DFT results

Formula; Symmetry; Case; Functional; Magnetization M [μ_B/atom]
HfCo2In; Fm-3m; -; WC; 0.27
Mn2IrB2; Cmmm; -; HSE; 1.55
stannite Ag2CoSnS4; -; +0.8% equibiaxial strain in (100); HISS; 0.00
Li3CeBi2; P-3m1; -0.75% biaxial strain in the (10-10) plane; HSE; 0.17